DFT results

Crystal & Symmetry & Case & Theory & Remark & WF [eV] & experiment \\
\hline
GeTe (germanium telluride) & - & (100) film, ca. 12 Å thick, outermost germanium exchanged for tin & PBEsol & doubtful & 3.48 & - \\
GaP & R-3m & (0001) surface, 12.9 Å film & PBE & - & 4.39 & GaP (F-43m): work function 4.7 eV \\
HfNi$_2$Si$_2$(100) & I4/mmm & film thickness 5.6 Å & PW91 & - & 4.64 & - \\
Sc$_3$Al$_2$N$_5$(100) & C2/m & film thickness 4.4 Å & PBEsol & - & 3.40 & - \\
Ag2CuSn & Pmn21 & (100) surface, 9.2 Å film & PBE & - & 4.50 & - \\
Cu2As & P4/nmm & (001) surface, 17.8 Å film & PBEsol+D3(BJ) & - & 4.83 & - \\
Ir$_3$Rh(010) & C2/m & film thickness 8.1 Å & r²SCAN & - & 4.82 & - \\
MoPt2-type VNi$_2$(001) & - & film thickness 11.1 Å & LDA & - & 5.26 & - \\
TiPtSe$_2$Te$_2$ & - & Bi atom occupying a Te lattice site (Bi$_\text{Te}$) (next to 3 Ti) in a sheet, substituted fraction x = 1/8 & rev-vdW-DF2 & doubtful & 5.00 & - \\
MnFeCo(100) & I4mm & film thickness 7.0 Å & PBEsol & - & 4.03 & - \\
Si$_2$CGe(11-20) & R3m & film thickness 6.6 Å & revPBE+D3(BJ) & - & 4.40 & - \\
NbIrSi(001) & Pnma & film thickness 14.5 Å & LDA & - & 4.31 & - \\
VNbO4 & I-4m2 & (100) surface, 7.7 Å film & PBE & - & 4.35 & - \\
PtPdSi(100) & I-4m2 & film thickness 10.1 Å & PBEsol & - & 5.14 & - \\
WTa$_2$CN$_2$ & Amm2 & (010) surface plane, film thickness 4.4 Å & PBEsol & - & 4.31 & - \\
FeB-type titanium monosilicide(100) & - & film thickness 13.1 Å & PW91 & - & 2.71 & - \\